DFT results

As substituting for Si in atomic plane 5 of the interface between amorphous Ti₀.₅₀(Si,Ge)0.50 and Si₀.₅Ge₀.₅ (site 1, coordinated by 1 Ge and 3 Si, sample 4) / r2SCAN (VASP, relaxed) / segregation energy from the bulk: -0.348 eV / shift of the electron barrier: -0.692 eV / volume added by the dopant: 5.77 Å³
sample 3 of the contact of amorphous Ti₀.₃₃Si₀.₆₇ on silicon with Si replaced by In at plane 2, site 1 (4 Si neighbours) / r2SCAN (VASP, relaxed, spin orbit: False) / segregation energy from the bulk: -0.689 eV / shift of the electron barrier: 0.111 eV / volume added by the dopant: 0.677 Å³